Simulation summary

At the r²SCAN level, orthorhombic CaNpS3 [Pnma] shows a magnetisation μ0M of 0.31 T.
According to r²SCAN, V12FeGe3 [Pmmm] has a magnetisation μ0M of 0.040 T and a DOS spin polarization at EF of -9 %.
According to r²SCAN+rVV10, trigonal NiNF [P-3m1] has a magnetisation μ0M of 0.40 T.
At the r²SCAN level, rhombohedral LaMo6Se8 [R-3] shows a magnetisation μ0M of 0.025 T and a DOS spin polarization at EF of -14 %.